DFT-r2SCAN gives Li6Ni2CuN3 [P-3m1] a shear elastic modulus of 46 GPa and a modulus of elasticity of 115 GPa. DFT-r2SCAN predicts that tetrairon nitride [Cmce, orthorhombic] has a shear elastic modulus of 59 GPa and a modulus of elasticity of 161 GPa. In experiments on Fe4N (γ', Pm-3m), the Young's modulus is 159 GPa. DFT-r2SCAN gives Y4MnFe3O12 [P21/c, monoclinic] a shear elastic modulus of 83 GPa and a modulus of elasticity of 217 GPa. r2SCAN+U predicts that tetragonal copper ferrite [I41/amd, tetragonal] has a shear elastic modulus of 70 GPa and a modulus of elasticity of 186 GPa. As measured, CuFe2O4 (phase not stated) has a Young's modulus of 150 GPa (298 K, approximate). DFT-r2SCAN predicts that MnIr3Ga2 [P-3m1, trigonal] has a shear elastic modulus of 103 GPa and a modulus of elasticity of 271 GPa. DFT-r2SCAN gives moissanite-6H (silicon carbide) a shear elastic modulus of 202.7 GPa and a modulus of elasticity of 469 GPa. In experiments on SiC (P63mc), the shear modulus is 194 GPa (6H, ceramic, representative of fully dense polycrystal) and the Young's modulus is 410 GPa (α (mainly 6H), ceramic, 99.3% dense, sintered with 3700 ppm B, minor graphite). DFT-r2SCAN gives Ti3Mo [Immm] a shear elastic modulus of 53 GPa and a modulus of elasticity of 141 GPa. DFT-r2SCAN predicts that Li4Ba2Fe2Al2As5P [Pmm2, orthorhombic] has a shear elastic modulus of 36 GPa and a modulus of elasticity of 89 GPa.